DFT results

crystal & symmetry & theory & result \\
\hline
Sr$_3$Sc$_2$Bi$_4$ & C2/m & r2SCAN+SOC & valence spin splitting 0.00 meV; valence spin splitting coefficient α 0.00 eV Å; conduction spin splitting 0.00 meV; conduction spin splitting coefficient α 0.00 eV Å \\
BaLa$_3$Mn$_4$O$_{12}$ & Pmm2 & r2SCAN+U & states at the Fermi level 0.086 per eV per atom \\
EuBrCl & Pnma & r2SCAN+rVV10 & elastic constant (C44) 23.6 GPa; elastic constant (C55) 20.2 GPa; elastic constant (C66) 27.4 GPa \\
Ba(OH)Br & P6$_3$mc & r2SCAN shifted to the HSE06 gap & refractive index at 589 nm (across c) 1.72; refractive index at 589 nm (along c) 1.73 \\